We ran HSE06 hybrid DFT on La at the Hf position in o-HfO2 in Pca21 (charge +1, spin 1, about C1 symmetry, nucleus: Hf with 7 O at 2.02 to 2.23 Å, 2.19 Å from the atom with the most spin) (remark: a lower, rearranged state exists; the defect's images may have set the spin's place; the electron may be partly the host's own; the isotropic part lacks core polarization) and found that its Hf-177 isotropic HFCC is -11.6 MHz and its ¹⁷⁷Hf anisotropic hyperfine parameter b (A∥ = a + 2b) is -0.39 MHz.